{"formula": "Ge3Si3N8", "sg": "Imm2, orthorhombic", "xc": "GLLB-SC", "calculated band gap [eV]": 3.99}
{"formula": "MgZnSSe", "sg": "Pmm2, orthorhombic", "case": "uniaxial [001] strain of +2%", "xc": "r²SCANh", "calculated band gap [eV]": 3.10}